Simulation summary

a freestanding ZrO2 membrane with (110) faces and 6 cation layers, derived from the tetragonal P42/nmc polymorph (indexed in a 3.6 × 3.6 × 5.2 Å basis, double-sided replacement of oxygen with NH, 1 per side per 26 Å² cell) was studied in r2SCAN+rVV10 (remark: not checked against measurements; the bare film is only metastable; it may have no barrier to the lower form; only metastable), where its reaction energy relative to the bare film per O replaced by NH, with NH3 consumed and H2O released (negative if favorable) equals 0.965 eV. a freestanding Hf0.5Zr0.5O2 membrane with (110) faces and 6 cation layers, derived from the tetragonal P42/nmc polymorph (3.6 × 3.6 × 5.2 Å cell setting, Hf/Zr ordered in alternate layers, 1 O removed per 26 Å² of each surface and 2 F added per atom removed) was studied in PBEsol on r2SCAN+rVV10 geometries (remark: not checked against measurements; the bare film is only metastable; it may have no barrier to the lower form; only metastable), where its ΔE_rxn per O exchanged for 2 F (clean-slab reference, HF consumed, H2O formed, negative if favored) equals -2.515 eV.